{"compound": "KGeSiH", "space_group": "P3m1, no. 156", "system": "wavelength: 2090", "method": "crystal optics for second-harmonic generation (r2SCAN+rVV10's bands, shifted to HSE06's gap)", "SHG walk-off angle (best PM direction, 2090 nm fundamental) [°]": 12.1, "2090 nm birefringence": 0.768, "short-wavelength phase-matching limit of the SHG output [nm]": 589}